DFT results

pristine (001) facet of m-HfO2, surface Hf atom (bonded to 5 O, and to Cl of the adsorbate; 0.8 Å below the adsorbate-free surface's top heavy atom; Hf-O 1.93 to 2.33 Å, Hf-adsorbate Cl 2.77 Å; one of 2 alike) beside reacted BCl3 (split into BCl2 (on Hf and O) and Cl (on Hf)), adsorbate coverage of 0.95 per nm² | r²SCAN on r²SCAN+rVV10 geometries (remark: the surface is metastable, as it has a lower form; other products may be lower) | Bader charge of Hf (ground state): 2.56 e | Bader charge of Hf (with the core hole, counting its charge): 2.69 e | range of the initial-state Hf 4f7/2 shifts over the like atoms (highest less lowest): 0.11 eV
amorphous In-Ga-Zn oxide (In:Ga:Zn = 1:1:2), O atom (bonded to 1 In, 1 Ga and 1 Zn; 3.44 Å from the defect) at interstitial H (charge +1; as a hydroxyl; nearest metals Ga at 2.4 Å, Ga at 2.6 Å, In at 2.8 Å, Zn at 3.1 Å and In at 3.3 Å) | LAK on r²SCAN geometries (remark: such values missed their lab check; a learned potential made the glass) | quadrupole coupling C_Q of ¹⁷O: 3.72 MHz
hydrogen interstitial (H_i) in amorphous Ga-Zn oxide with Ga:Zn = 1:2, per-site values, averaged | DFT-r2SCAN (remark: a learned potential made the glass; not checked against measurements; some of its traps are shallow in r2SCAN, and may ionise in a larger cell) | energy as a hydroxyl beside two trapped electrons less that as a hydride (charge -1): -0.08 eV
Bi/1H-WSe2 free-standing monolayer with two adjacent top-face Se monovacancies (one Bi atom) | RPBE on r²SCAN+rVV10 geometries (remark: not checked against measurements) | barrier to pass through the sheet from where it lands (from above): 6.33 eV | barrier to pass through the sheet from where it lands (from below): 4.25 eV
InF3 (bulk) [R-3c], etch reaction InF3(s) + 3 HNMe2(g) → In(NMe2)3(g) + 3 HF(g) | RPBE//r²SCAN+rVV10 (remark: only r2SCAN+rVV10 has a lab check's verdict) | overall reaction energy per atom removed: 4.07 eV
InGaZnO4 (IGZO) [P2/m, #10], platinum on the gallium site (Pt_{Ga}), Ga and Zn ordered in rows, charge 0, spin 1/2, about Cs symmetry, nucleus: Pt with 5 O at 2.02 to 2.18 Å, part of the defect and with the most spin | PBEsol on HSE06 geometries (remark: transition-metal guests' couplings missed their lab check; much of the isotropic part may be the PAW potential's error; the orbital term is left out, and may be large) | isotropic ¹⁹⁵Pt hyperfine coupling a: 1431 MHz
atomic chlorine on the bare Cu(100) surface, 0.99 adsorbates per nm² | vdW-DF2 (remark: the same calculation in r2SCAN+rVV10 missed its lab check) | adsorption energy (negative if bound): -3.04 eV | adsorption energy (against half a free Cl2 molecule): -1.90 eV
methylated a-SiO2 (SiOCH model) with 2.8 Si-CH3 and 1.4 OH per nm², Si2Cl6 adsorbed, 1.45 nm² supercell, gas pressure 10 Pa | transition-state theory on rev-vdW-DF2//r²SCAN+rVV10 (remark: not checked against measurements; one patch of a glass that a learned potential made; the slab may have a lower form) | log10 of the equilibrium fractional coverage by the intact molecule, ignoring reactions (250 °C): -9.0
NH2/NH-terminated β-Si3N4(0001) (6.0 NH2 nm⁻², 6.0 NH nm⁻²), band of the rock of NH2 bonded to Si (the 2nd highest in wavenumber of 3 such; one mode per cell) at the reacting site after the step N-H* + Hf(NEtMe)4 → N-Hf(NEtMe)3* + HNEtMe, slab model with a cell area of 1.5 nm² | DFT-PBEsol (remark: not checked against measurements; the product may have lower forms; less sure, as it couples to atoms that were held; rough, from few k-points) | infrared intensity (per cell, summed over both in-plane directions): 1.5 km/mol
surface-bound SiH3F on silicon-terminated NbSi2(10-12) | optB88-vdW//rev-vdW-DF2 (remark: the same calculation in rev-vdW-DF2 missed its lab check; some starts fell apart, so it may be short-lived) | adsorption energy (negative if bound): -0.85 eV | formation energy (against HF(g), SiH4(g) and H2(g)): -2.01 eV
Σ17 (530)[001] symmetric tilt grain boundary in CsCl-type NiAl | DFT-PBEsol (remark: not checked against measurements) | grain boundary energy: 1.140 J/m²
the gas-phase oxidative addition Rh(acac) + Si2H6 → Rh(SiH3)2(acac), acac: acetylacetonate | ωB97X-D3(BJ) (remark: a ground state's spin is unsure) | transition-state entropy at 298 K and 1 bar (relative to the separated reactants, singlet path, step 2 of 2): -193.9 J/(mol K) | zero-point contribution to the transition-state enthalpy (relative to the separated reactants, singlet path, step 2 of 2): 8.5 kJ/mol
1,3-dimethylimidazol-2-ylidene adsorbed on bare TiN(100), adsorbed as the whole molecule, 0.86 per square nanometre | rev-vdW-DF2 | shortest bond from adsorbate C to surface Ti: 2.32 Å
Si (silicon), sulfur–hydrogen defect pair (S_{Si}–H_{i}), charge +1, C3v symmetry, local vibrational mode: the 2nd highest of 2, a bend or wag of H across its bond to Si, 2-fold degenerate | RPBE at r²SCAN's lattice | harmonic wavenumber (64-site cell, one k-point): 754 cm-1
Mg-doped antipolar orthorhombic Pbca Hf0.5Zr0.5O2 with 6.25% Mg on the cation sites and 3.12% charge-compensating O vacancies on the O sites, fully relaxed Hf15Zr15Mg2O62 supercell, one special quasi-random structure | DFT (LDA) (remark: not checked against measurements) | calculated band gap (counting any defect levels): 3.8 eV
diamond (carbon), substitutional scandium dopant (Sc_{C}), ground-state structure at each charge state q | DD-r²SCAN | lowest principal value of the elastic dipole (positive if it expands the crystal) (charge 0): 24.4 eV | middle principal value of the elastic dipole (positive if it expands the crystal) (charge 0): 36.2 eV | highest principal value of the elastic dipole (positive if it expands the crystal) (charge 0): 53.8 eV
LiNbO3 (lithium niobate) [R3c, #161], LiNbO3 prototype, fully relaxed shear in the (0001)[-1100] slip system | DFT-r2SCAN | strain energy (at 1.4% shear strain): 0.4 meV/atom | strain energy (at 3.5% shear strain): 2.5 meV/atom | strain energy (at 7% shear strain): 10.5 meV/atom | strain energy (at 10.5% shear strain): 24.4 meV/atom | strain energy (at 14% shear strain): 43.7 meV/atom | strain energy (at 17.5% shear strain): 67.0 meV/atom
wz-AlN:In,Gd with 12.5% In and 12.5% Gd as percentages of all cation sites, fully relaxed Al36In6Gd6N48 supercell, one special quasi-random structure | DFT-r2SCAN (remark: the same calculation in r2SCAN+rVV10 missed its lab check) | electromechanical coupling kt²: 7.2 %
gas-phase reaction CH3N(CH3)CHCHN(CH3)CH3 → 2 CH3N(CH)CH3 | r²SCAN+rVV10//PBE0-D3(BJ) (remark: not checked against measurements) | reaction enthalpy at 298 K: 377.6 kJ/mol
clean W(110), reaction WOCl4 → WOCl3* + Cl* at a full inhibitor layer of butanethiol (bound by BuSH → C4H9* + S* + ½ H2; 2.7 per nm²), 1.48 nm² supercell, gas pressure 10 Pa | transition-state theory on r²SCAN+rVV10 (remark: not checked against measurements; an unconfirmed saddle; each molecule is taken to wait as the bound ion; the adsorbed precursor is ionized, so this holds only at about one per cell; the inhibitors move aside, over an unknown barrier; the top may be a constrained point on the way into the layer; with estimated vibrations) | Arrhenius activation energy of the reaction from the adsorbed state (400 °C): 0.80 eV | log10 of the prefactor of the reaction from the adsorbed state in s⁻¹ (400 °C): 12.2 | log10 of the rate constant of the reaction from the adsorbed state in s⁻¹ (400 °C): 6.2 | log10 of the forward rate per site in s⁻¹, ignoring the reverse reaction (400 °C): 3.9
AlAs (aluminum arsenide), boron at an interstitial site (B_{i}), defects of charge +1, ignoring scattering from mobile carriers | PBEsol (partly with r²SCAN force constants) + T-matrix and Boltzmann transport (remark: the same calculation in r2SCAN missed its lab check on dopants that give free carriers; the defect's scattering is probably a little low; from a small supercell, whose images affect the defect strongly; rough, as a distortion around the defect is nearly unstable; rough, as it relaxed to another structure than r2SCAN's; that move may be an artifact of one k-point) | lattice thermal conductivity at 300 K (1e17 defects/cm³): 69.8 W/(m K) | lattice thermal conductivity at 300 K (1e18 defects/cm³): 66.8 W/(m K) | lattice thermal conductivity at 300 K (1e19 defects/cm³): 54.3 W/(m K) | lattice thermal conductivity at 300 K (1e20 defects/cm³): 26.6 W/(m K) | lattice thermal conductivity at 300 K (1e21 defects/cm³): 8.97 W/(m K)
isolated neutral As–Nb diatomic system, lowest-energy state found, with respect to the isolated atoms | scalar-relativistic PBE0 (remark: not checked against measurements) | interaction energy (0.3 Å apart): 8565.9 eV | interaction energy (0.35 Å apart): 5765.1 eV | interaction energy (0.4 Å apart): 3987.3 eV | interaction energy (0.45 Å apart): 2870.3 eV | interaction energy (0.5 Å apart): 2122.2 eV | interaction energy (0.6 Å apart): 1121.9 eV
gas-phase reaction Rh(dmap)3 + NH3 → Rh(NH2)(dmap)2 + Hdmap, dmap: 1-dimethylamino-2-propoxo | ωB97M-V//PBE0-D3(BJ) (remark: not checked against measurements; the saddle lies below the separated products; the reactants first form a complex; the barrier from the reactants' complex may be much higher) | activation enthalpy at 298 K (one step, from separated reactants): -3.6 kJ/mol | Gibbs energy of activation at 298 K and 1 bar (one step, from separated reactants): 36 kJ/mol | Gibbs energy of activation at 500 K and 1 bar (one step, from separated reactants): 66 kJ/mol | Gibbs energy of activation at 700 K and 1 bar (one step, from separated reactants): 97 kJ/mol
free-standing monolayer 2H-WSe2 with P replacing Se next to a vacancy of Se in the opposite Se plane | rev-vdW-DF2 (remark: such values missed their lab check) | transition level above valence band (+1/0): -0.05 eV | transition level below conduction band (+1/0): 1.65 eV | transition level relative to the vacuum level (+1/0): -5.37 eV | transition level above valence band (0/-1): 0.56 eV | transition level below conduction band (0/-1): 1.04 eV | transition level relative to the vacuum level (0/-1): -4.75 eV